Calculated properties

Crystal  Space group  Case  Theory  Remark  Result
Ca-doped polar orthorhombic Hf0.5Zr0.5O2 (Pca2₁) with Ca on 6.25% of cation sites and charge-compensating vacancies on 3.12% of O sites  -  (111) film at -2% biaxial strain, one quasi-random Hf15Zr15Ca2O62 cell, uniform polarization reversal with the polar and spacer layers swapping roles  r2SCAN+rVV10  -  transition-state cell volume normalised by the number of cation sites 33.31 Å^3; calculated E_gap (at the transition state) 4.05 eV
InGaZnO4 with an amorphous structure  -  reaction Zn-O + HCl → Zn-Cl + H-O of one molecule with one Zn-O bond, at one 1.97 Å bond picked for a low product, with the attacked Zn bonded to 4 O, and the leaving O to 2 Zn and 2 In at angles of 84°, 113° and 166° to the bond  r2SCAN+rVV10  this method missed its lab check on reaction energies; a learned potential made the glass; other bonds change too; the search is unsure in glasses with a metal; the molecule falls apart with no barrier; the attacked bond doesn't fully break  G(products) − G(reactants) at 25 °C with each gas at 1 bar -0.52 eV; G(products) − G(reactants) at 400 °C with each gas at 1 bar 0.08 eV; G(products) − G(reactants) at 900 °C with each gas at 1 bar 0.87 eV
Hf_W substitutional defect in amorphous Ta40W35Si25  -  mean over sites  r²SCAN  not checked against measurements; a learned potential made the glass; only 2 sites gave a value  substitutional defect formation energy (bulk Hf and bulk W reservoirs) -0.21 eV
La:Hf0.25Zr0.75O2 in the antipolar Pbca phase, 6.25 cation% La, with compensating V_O on 1.56% of O sites  -  stress-free, one quasi-random Zr23Hf7La2O63 cell  r²SCAN  not checked against measurements  ΔE vs. Pca2_1 -4.8 meV per formula unit
a-In–Ga–Zn–O with cation ratio In:Ga:Zn = 1:4:1  -  O atom (bonded to 2 Ga and 1 Zn; 3.21 Å from the defect) at interstitial H (charge +1; as a hydroxyl; nearest metals Ga at 2.3 Å, In at 2.8 Å, Ga at 3.0 Å, Zn at 3.1 Å and Ga at 3.2 Å)  LAK on r2SCAN geometries  such values missed their lab check; a learned potential made the glass; includes a lasting rearrangement of the glass  ¹⁷O C_Q 5.55 MHz
cyclo[C(CH2CH3)CH2CH2CHCH]* → EtCpH* + H* on Ir(100)  -  EtCpH: 1-ethylcyclopentadiene  harmonic transition-state theory on optB88-vdW//rev-vdW-DF2  the same calculation in rev-vdW-DF2 missed its lab check on barriers  lg(k_fwd/s⁻¹) at 200 °C 12.1; lg(k_fwd/s⁻¹) at 300 °C 12.3; lg(k_fwd/s⁻¹) at 400 °C 12.4; log10 of the reverse rate constant in s⁻¹ at 300 °C, per site at unit coverages 4.5
hafnium dioxide  Pca21  tantalum replacing hafnium (Ta_Hf), charge -1, spin 1, about C1 symmetry, nucleus: Ta with 7 O at 2.12 to 2.31 Å, part of the defect and with the most spin  PBEsol on HSE06 geometries  transition-metal guests' couplings missed their lab check; the electron may be partly the host's own; the orbital term is left out, and may be large; the isotropic part lacks core polarization  dipolar hyperfine coupling constant of ¹⁸¹Ta (T in A∥ = a_iso + 2T) 14.7 MHz
gaseous LaH(OEt)2⁺  -  doublet, rearranged, cation of: diethoxohydridolanthanum  ωB97X-D3(BJ)  -  net Hirshfeld charge on the La atom 0.89 e; Hirshfeld spin population on the La atom 0.97
aqueous conversion of [Sr(C3H3O4)(H2O)6]⁺ (dodecahedral, singlet, ligand bound by 2 carboxyl O, protonated at carboxyl O) to [Sr(C3H3O4)(H2O)7]⁺ (square antiprismatic, singlet, ligand bound by 1 carboxyl O, protonated at carboxyl O)  -  balanced by liquid water; ligand, in any protonation state: malonate  LC-ωPBE-D3(BJ)/SMD//B3LYP-D4 with no outer waters  not checked against measurements  change in standard Gibbs free energy at 25 °C 5.7 kJ mol⁻¹
gaseous SnCl2(py)  -  name: dichloro(pyridine)tin  G0W0@ωB97X-D3(BJ)//ωB97X-D3(BJ)  not checked against measurements  E_B of occupied level 2 (numbered from the HOMO, degenerate levels grouped) 10.3 eV; E_B of occupied level 3 (numbered from the HOMO, degenerate levels grouped) 10.7 eV; E_B of occupied level 4 (numbered from the HOMO, degenerate levels grouped) 10.8 eV; E_B of occupied level 5 (numbered from the HOMO, degenerate levels grouped) 11.1 eV; E_B of occupied level 6 (numbered from the HOMO, degenerate levels grouped) 11.5 eV; E_B of occupied level 7 (numbered from the HOMO, degenerate levels grouped) 11.9 eV
H-terminated AlN(0001)  -  reaction H2O(g) + H* → OH* + H2(g) (exchange with a surface group; the molecule's H atom bonds to the surface group's H atom, and the rest of the molecule stays on the surface) at a surface Al atom, H on three top atoms in four, 1.00 nm² cell  rev-vdW-DF2//r2SCAN+rVV10  not checked against measurements  adsorption energy of the reactant before it reacts (negative values mean binding) -1.97 eV; reaction energy from separated reactants to separated products -1.65 eV; energy of reaction from isolated reactants to adsorbed products, before any product desorbs -1.65 eV; energy required to desorb the gaseous product 0.00 eV
indium(III) phosphide  P63mc  wurtzite structure, in tension along [2-1-10], other stresses relaxed  RPBE  not checked against measurements  engineering tensile strain at peak stress 30 %
substitutional Ti on Ru sites at the RuAl(110)/O-terminated α-quartz SiO2(0001) coincidence interface  -  substituting for Ru 2.5 Å from the interface plane, one solute atom per 1.26 nm², matched at 10:6 surface cells, rotated by 0°, SiO2 strained by 1.1% and -1%  r²SCAN  not checked against measurements; an idealized interface, with no sites tried inside the SiO2; the partner has distorted; may not be fully relaxed; the host has moments that may be an artifact; the interface was relaxed in a higher electronic state  segregation energy E_seg (zero: solute substituting in bulk RuAl, negative: bound) -2.35 eV
a-SiO2 (4.1 F/nm²)  -  etch step (*O)SiF3 + HF(g) + NH3(g) → *OH + NH3(g) + SiF4(g) (HF breaking the last Si-O back bond, with NH3 as the proton's relay; once the site has reacted with 2 HF), at the Si that starts bonded to F at 1.56, F at 1.57, F at 1.57 and O at 1.60 Å, whose 1.60 Å bond breaks, 1.45 nm² cell  HSE06-D3(BJ)//r2SCAN+rVV10 with a ωB97M-V cluster correction  r2SCAN+rVV10 missed its lab check on barriers; a barrierless path may exist; a higher saddle may lie on the way; one patch of a glass that a learned potential made; one site of one small amorphous model; the saddle covers only a later part of the step; the surface is metastable, as it has a lower form  E_TS (relative to separated reactants) -0.61 eV
fluorine-assisted abstraction NH3* + F* → NH2* + HF* on Rh(111) precovered with 11.9 F per nm²  -  1.01 nm² cell  r2SCAN+rVV10//rev-vdW-DF2  the same calculation in rev-vdW-DF2 missed its lab check on clean surfaces' barriers; the barrier may be too high, as the path starts above the reactants' lowest state; the saddle has no imaginary mode on a rigid slab; the slab's lower magnetic state isn't used  reaction barrier referenced to the separately adsorbed reactants 1.53 eV
ordered Ga0.875Al0.125As  F-43m  vanadium replacing aluminum, an ordered alloy  r²SCAN  -  Q_Bader(V), q = 0 1.23 e; Q_Bader(V), q = -1 1.12 e
2H-molybdenum(IV) sulfide  P63/mmc  carbon-carbon pair (C_S–C_S), 2H polytype, at the measured lattice, charge -1, D3h symmetry, local vibrational mode: the 4th highest of 5, shared by the defect's C and C  r²SCAN  may lie within the host's longitudinal optical band  proportion of the vibrational mode's kinetic energy carried by the other atom of the defect's C pair 0.29; kinetic energy distribution (KED) fraction for one of the two C atoms in the defect 0.29; fraction of the mode's kinetic energy on a Mo atom 2.03 Å from the defect's C atom (largest fraction among 3 such atoms) 0.06; kinetic energy fraction of the mode localized on the 2nd largest contributor of the 3 Mo neighbors at 2.03 Å from the defect C 0.06; kinetic energy fraction of the mode localised on the 3rd largest contributor of the 3 Mo neighbours at 2.03 Å from the defect C 0.06; vibration angle from the c-axis for the other defect C atom 1 degrees
the aqueous conversion of [Mn(C2H4NO2)(OH)(H2O)3] (distorted octahedral, sextet, ligand bound by 1 amine N and 1 carboxyl O) to [Mn(C2H4NO2)(OH)(H2O)] (tetrahedral, sextet, ligand bound by 1 amine N and 1 carboxyl O)  -  balanced by liquid water; ligand, in any protonation state: glycinate  ωB97M-V/SMD//B3LYP-D4 with no outer waters  not checked against measurements  change in standard Gibbs free energy at 25 °C 7.3 kJ mol⁻¹
alpha-quartz germanium oxide  P3121  nitrogen-nitrogen pair (N_O–N_O), charge -1, spin 1/2, about C1 symmetry, nucleus: N with 2 Ge at 1.81 Å, part of the defect and with the most spin  PBEsol on HSE06 geometries  this charge is never the stable one  a_iso(¹⁴N) 17.6 MHz; axial part b of the ¹⁴N hyperfine interaction (A∥ = a_iso + 2b) 33.9 MHz; ¹⁴N NQCC -3.27 MHz; Voronoi spin population of the atom 0.738 electrons
amorphous In-Ga-Zn oxide (In:Ga:Zn = 10:1:1)  -  In atom (bonded to 5 O; 3.56 Å from the defect) at an O vacancy (charge +2; the missing O was bonded to 2 In and 2 Zn; nearest metals Zn at 2.2 Å, In at 2.3 Å, In at 2.5 Å, Zn at 2.5 Å and In at 3.4 Å)  r²SCAN  such values missed their lab check, which had only other elements; a learned potential made the glass  ¹¹⁵In quadrupole coupling C_Q (eQV_zz/h) -113 MHz; electric-field-gradient (EFG) asymmetry η 0.64
SiH2(NHtBu)2 adsorbed on bare Si0.5Ge0.5(100), with buckled dimers (p(2×2))  -  coverage 0.41 per nm², reacted: split into SiC4H12N (on Ge and Si) and C4H10N (on Si), 1 Si-N bond opened  HSE06-D3//r2SCAN+rVV10  the same calculation in r2SCAN+rVV10 missed its lab check; one random arrangement of the alloy; other products may be lower  reactive adsorption energy relative to the gas-phase molecule (negative = exothermic) -2.96 eV
an Al vacancy near the interface of pseudomorphic Al0.5Ga0.5N on GaN(0001)  -  1.0 Å into the Al0.5Ga0.5N from interface 2, the N face, (000-1), of GaN against Al0.5Ga0.5N, at a site bonded to 4 N  HSE  one site in one model; one charge is only metastable; the defect moves or rebonds away from this site; not converged with the cell's size; this method missed its lab check  vertical trap level above E_V of GaN, charge state +4 → +3 0.71 eV; reorganisation energy released in charge state +3 after vertical charge transition from +4 0.73 eV; vertical trap level above E_V of GaN, charge state +3 → +4 -0.60 eV; reorganisation energy released in charge state +4 after vertical charge transition from +3 0.58 eV; total mass-weighted displacement, +4/+3 1.9 amu^½ Å
wurtzite ZnO doped with 8.33% Cd on the cation sites  -  (0001) film at +1% biaxial strain, one quasi-random Zn44Cd4O48 cell, lowest unconstrained path found for polarization reversal in 48 formula units  HSE06 on r2SCAN+rVV10 geometries  not checked against measurements  polarization reversal barrier 53.1 meV per formula unit
glassy In2O3  -  O atom (bonded to 4 In; 2.59 Å from the defect) at an O vacancy holding two H (charge 0; as two H on metals; the missing O was bonded to 4 In; nearest metals In at 2.1 Å, In at 2.2 Å, In at 2.4 Å, In at 2.9 Å and In at 3.9 Å)  r²SCAN  not checked against measurements; a learned potential made the glass; with the core hole its sign may differ  initial-state O 1s core-level binding energy shift relative to the O average in the defect-free film -0.12 eV; initial-state ΔBE(O 1s) vs. the same atom without the defect -0.30 eV
zinc(II) oxide  -  sulfur-copper pair (S_O–Cu_Zn), charge +2, spin 1/2, about C1 symmetry, nucleus: Cu with 2 O at 1.82 Å, 1 S at 2.18 Å and 2 Zn at 2.59 to 2.72 Å, part of the defect and with the most spin  r2SCAN on HSE06 geometries  transition-metal guests' couplings missed their lab check; much of the isotropic part may be the PAW potential's error; the orbital term is left out, and may be large  A_iso(⁶³Cu) -61.6 MHz
zinc blende GaN co-doped with 12.5% Ca and 12.5% Sn on the cation sites  -  stress-free, one quasi-random Ga36Ca6Sn6N48 cell  r2SCAN+rVV10  -  CN_eff(N) 3.7; average bond length of N 1.982 Å
hydroxylated bixbyite Y2O3(111), with 3.1 bridging OH per nm²  -  etch step *Y + *OH + HF(g) + H2O(g) → *Y-F + H2O(g) + H2O(g) (HF turning OH into H2O, with H2O as the proton's relay), 1.94 nm² cell  RPBE//r2SCAN+rVV10  not checked against measurements  initial-state coadsorption energy E_coads for both molecules (negative values indicate binding) -0.80 eV; reaction energy from the separated reactants to the separated products -0.69 eV; energy of reaction from the isolated reactants to the adsorbed products, without desorption -1.62 eV; E_des,total (both gaseous products) 0.93 eV
tantalum mononitride  P-6m2  iron diffusing by the vacancy mechanism, on N's site, paired with a vacancy of N  r²SCAN  not checked against measurements; may not be converged with the cell's size  solute–vacancy binding energy (positive = attractive) 2.67 eV
amorphous Al3O3N  -  reaction Al-O + HBr → Al-Br + H-O of one molecule with one Al-O bond, at one 1.76 Å bond picked as typical, with the attacked Al bonded to 2 O and 2 N, and the leaving O to 3 Al at angles of 93° and 137° to the bond  rev-vdW-DF2 on r2SCAN+rVV10 geometries  not checked against measurements; a learned potential made the glass; other bonds change too; the search is unsure in glasses with a metal  pre-reaction complex (PRC) formation energy from the free gas molecule and the empty glass host 4.44 eV
O-vacancy defect near the interface between Al2O3 and GaN(0001)  -  1.1 Å into the amorphous Al2O3 from interface 2, the N face, (000-1), of GaN against Al2O3  HSE  one site in one model; one charge is only metastable; the defect moves or rebonds away from this site; a lower structure may be missing; this method missed its lab check  (+2/+1) charge transition level above the VBM of GaN 4.74 eV
Al(CH3CH(CH2)CH3)2Cl adsorbed on Al/Cu-terminated θ-CuAl2(101)  -  -  rev-vdW-DF2  this method missed its lab check on binding energies  ΔG of adsorption at 200 °C and a pressure of 10 Pa, harmonic adsorbate model -0.13 eV; ΔG of adsorption at 300 °C and a pressure of 10 Pa, harmonic adsorbate model 0.15 eV; ΔG of adsorption at 400 °C and a pressure of 10 Pa, harmonic adsorbate model 0.44 eV
Zn-doped GaP (F-43m, 6.25% of Ga sites substituted, 1.5×10²¹ cm⁻³)  -  periodic array of neutral dopants, at the undoped r2SCAN lattice, no spin-orbit coupling  TASK on r2SCAN geometries  not checked against measurements  rms hole–defect scattering matrix element of the dopant multiplied by supercell volume Ω, for q = 0.81 Å⁻¹ at 0.29 eV from the valence band maximum 67 eV Å³